monoclinic NbTeBr3 [P2/c, monoclinic], neutral Nb vacancy, simulation box of 40 atoms
functional: HISS
calculated widest DOS gap near the Fermi level E_F: 1.255 eV
calculated energy separation between the highest filled and lowest empty states: 1.255 eV
net magnetic moment of the simulation cell (spin only): 1 μB
highest spin moment of any atom: 0.490 μB

monoclinic Tl2HSBr [P2_1/m, monoclinic], (1 0 0) surface, film thickness 12.0 Å
functional: hybrid DFT (HSE06)
valence band maximum below the vacuum level: 5.41 eV

cubic MgScNiCu [F-43m, cubic], neutral Mg-on-Cu antisite, 32-atom cell, chemical potentials of the pure elements
functional: DFT (PBEsol)
defect formation enthalpy ΔH_f: 0.79 eV

tetragonal ordered Ga0.6Al0.4As [I-4m2, tetragonal], (1 0 0) surface, film thickness 4.0 Å
functional: DFT (PBEsol)
valence band maximum below the vacuum level: 5.41 eV

monoclinic ordered W0.4Mo0.6SSe [Cm, monoclinic], free-standing 2D crystal, 1-layer slab
functional: r2SCAN+D3(BJ)
formation energy per atom: -0.79 eV atom⁻¹

monoclinic ordered Ga0.4Al0.6P0.2Sb0.4As0.4 [C2, monoclinic]
functional: MACE-MPA-0 (machine-learned potential)
bulk modulus B: 64 GPa

hexagonal BaAgHgGa3 [P6_3/mmc, hexagonal]
functional: PET-MAD-S 1.6 (machine-learned potential)
volume per atom: 22.9 Å3/atom

hexagonal MgLaZn [P-62m, hexagonal], (10-10) surface, film thickness 6.4 Å
functional: r2SCAN+SOC
work function φ: 2.71 eV

tetragonal In4SnTe5 [I4/mmm, tetragonal], (0 0 1) surface, film thickness 15.5 Å
functional: hybrid DFT (HSE06)
calculated E_gap: 0.00 eV

MgPb7Se7S [Cm]
functional: DFT (r2SCAN)
formation energy per atom: -0.76 eV atom⁻¹

monoclinic ordered InTe0.25Se0.5S0.25 [Pm, monoclinic], In-site Sn (site 4 of 8), 1 out of 16
functional: HSE06+D3(BJ)
remark: doubtful
net magnetic moment of the simulation cell (spin only): 0.500 μB
highest spin moment of any atom: 0.084 μB

tetragonal Ag2Cu3 [P4/nmm, tetragonal], (1 0 0) surface, film thickness 11.5 Å
functional: DFT (r2SCAN)
γ_surf: 1.39 J/m^2

LaBrI2 [Cmcm]
functional: rVV10
m_e*: 1.86 mₑ

orthorhombic NbW2Rh3Al6 [Cmmm, orthorhombic]
functional: hybrid DFT (HSE06)
formation energy per atom: -0.66 eV atom⁻¹

NbRu2NiAl2 [Amm2], (010) surface, 4.2 Å film
functional: vdW-DF3-opt1
work function φ: 4.78 eV

orthorhombic Sr3Al2SnGe [Imm2, orthorhombic], neutral Ge vacancy, 35-atom cell, chemical potentials of the pure elements
functional: DFT (r2SCAN)
defect formation enthalpy ΔH_f: 2.77 eV